Calculated properties

1. Pt8Ag (I4/mmm): r2SCAN meta-GGA (remark: metallic, and in good metals electrons carry most of the heat) bulk over shear modulus 3.55, longitudinal sound speed 4.16 km/s, transverse sound speed 1.88 km/s, mean sound speed 2.12 km/s, Debye temperature 253 K, minimum lattice thermal conductivity 0.71 W/(m K)
2. C14H15O22S4Sc3 (P-1): r2SCAN+rVV10 nearest neighbours (H–O) 0.97 Å, nearest neighbours (H–C) 1.08 Å, nearest neighbours (C–O) 1.26 Å, nearest neighbours (C–C) 1.39 Å, nearest neighbours (O–S) 1.44 Å, nearest neighbours (Sc–O) 2.01 Å
3. In<sub>5</sub>Y<sub>4</sub>Ca (#123): r2SCAN meta-GGA plasma frequency 3.56 eV, rms Fermi velocity 4.90 ×10⁵ m/s, resistivity times mean free path 22.6 ×10⁻¹⁶ Ω m², lowest plasma frequency 2.89 eV, highest plasma frequency 3.86 eV, resistivity times mean free path along best axis 18.9 ×10⁻¹⁶ Ω m²
4. Y3Mg3Pt2Ag (P-62m): r2SCAN meta-GGA shear modulus 24.7 GPa, Young's modulus 67.3 GPa, Poisson ratio 0.36, density 7.08 g/cm³, hydrostatic bulk modulus 80.9 GPa, universal anisotropy index 0.30